## Co₆OF₁₁ (Amm2)
r2SCAN+U results
elastic constant (C44): 6.7 GPa
elastic constant (C55): 42.8 GPa
elastic constant (C66): 40.7 GPa